We ran r2SCAN on Na2Ca2WO6 (space group C2/m, no. 12) and found that its spin-orbit-corrected cohesive energy E_coh is 5.43 eV/atom.
When KLiHfCl6 (space group P-31c) is calculated with r2SCAN+rVV10, the spin-orbit-corrected cohesive energy E_coh is 4.07 eV/atom.
When Li2TaNbRu2Si2 (space group P-4m2) is calculated with r2SCAN, the spin-orbit-corrected cohesive energy E_coh is 5.37 eV/atom.
When aluminum tantalate (space group I41md, no. 109) is calculated with r2SCAN, the spin-orbit-corrected cohesive energy E_coh is 6.91 eV/atom.
We ran r2SCAN+rVV10 on C30H18N10PtS6 (space group P-1, no. 2) and found that its spin-orbit-corrected cohesive energy E_coh is 5.23 eV/atom.
We ran r2SCAN on ZnIrTaO6 (space group P42nm) and found that its spin-orbit-corrected cohesive energy E_coh is 5.45 eV/atom.
We ran r2SCAN on RbIrS2 (space group R3m, no. 160) and found that its spin-orbit-corrected cohesive energy E_coh is 4.08 eV/atom.
We ran r2SCAN on K2Pt(NO2)3Cl3 (space group P21/m, no. 11) and found that its spin-orbit-corrected cohesive energy E_coh is 3.69 eV/atom.
We ran r2SCAN on Sc2HfSi2 (space group P4/mbm, no. 127) and found that its spin-orbit-corrected cohesive energy E_coh is 5.40 eV/atom.
We ran r2SCAN+rVV10 on C4H12FNO4Os (space group Aem2, no. 39) and found that its spin-orbit-corrected cohesive energy E_coh is 4.16 eV/atom.
We ran r2SCAN on Rb2Li2HfO4 (space group C2/m, no. 12) and found that its spin-orbit-corrected cohesive energy E_coh is 4.89 eV/atom.
When CoHf6Cl15 (space group Im-3m) is calculated with r2SCAN, the spin-orbit-corrected cohesive energy E_coh is 4.65 eV/atom.
When CuPtCl4 (space group C2/c, no. 15) is calculated with r2SCAN+rVV10, the spin-orbit-corrected cohesive energy E_coh is 3.11 eV/atom.
We ran r2SCAN on Y2MgPtO6 (space group P21/c) and found that its spin-orbit-corrected cohesive energy E_coh is 5.99 eV/atom.
When Li2Sc2HfS6 (space group C2/m) is calculated with r2SCAN, the spin-orbit-corrected cohesive energy E_coh is 5.12 eV/atom.
We ran r2SCAN on anatase HfO2 (space group I41/amd) and found that its spin-orbit-corrected cohesive energy E_coh is 7.67 eV/atom. Measurements on HfO2 (monoclinic, P21/c) find a cohesive energy of 7.6959 eV per atom (0 K).
When NaOsOCl4 (space group C2/m, no. 12) is calculated with r2SCAN+rVV10, the spin-orbit-corrected cohesive energy E_coh is 3.69 eV/atom.
We ran r2SCAN on K2Hf(BO3)2 (space group R-3m, no. 166) and found that its spin-orbit-corrected cohesive energy E_coh is 6.25 eV/atom.
When La2IrO6 (space group P21/c, no. 14) is calculated with r2SCAN, the spin-orbit-corrected cohesive energy E_coh is 5.94 eV/atom.
We ran r2SCAN on PtRu2O6 (space group P-3m1, no. 164) and found that its spin-orbit-corrected cohesive energy E_coh is 4.76 eV/atom.
We ran r2SCAN on K2WO3S (space group C2/m) and found that its spin-orbit-corrected cohesive energy E_coh is 5.04 eV/atom.
We ran r2SCAN on Rb4PtO4 (space group C2/m, no. 12) and found that its spin-orbit-corrected cohesive energy E_coh is 3.40 eV/atom.
When C30H22Cl2N2O4Pt (space group P-1, no. 2) is calculated with r2SCAN+rVV10, the spin-orbit-corrected cohesive energy E_coh is 5.25 eV/atom.
When NaPtF6 (space group P312, no. 149) is calculated with r2SCAN, the spin-orbit-corrected cohesive energy E_coh is 3.35 eV/atom.
We ran r2SCAN on PtScF6 (space group P-1) and found that its spin-orbit-corrected cohesive energy E_coh is 4.56 eV/atom.
When YWN3 (space group Pmc21, no. 26) is calculated with r2SCAN, the spin-orbit-corrected cohesive energy E_coh is 6.38 eV/atom.
We ran r2SCAN+rVV10 on Rb2PtCl6 (space group Fm-3m) and found that its spin-orbit-corrected cohesive energy E_coh is 3.22 eV/atom.
We ran r2SCAN on K2Sc2HfS6 (space group C2/m, no. 12) and found that its spin-orbit-corrected cohesive energy E_coh is 5.04 eV/atom.
We ran r2SCAN on LiTaO2F2 (space group P21/c) and found that its spin-orbit-corrected cohesive energy E_coh is 5.99 eV/atom.
We ran r2SCAN on RbHfF5 (space group Cmce, no. 64) and found that its spin-orbit-corrected cohesive energy E_coh is 5.45 eV/atom.
When Cu4Hf7S16 (space group R3m, no. 160) is calculated with r2SCAN, the spin-orbit-corrected cohesive energy E_coh is 5.34 eV/atom.
We ran r2SCAN on CaZnHf2N4 (space group Cmcm, no. 63) and found that its spin-orbit-corrected cohesive energy E_coh is 5.78 eV/atom.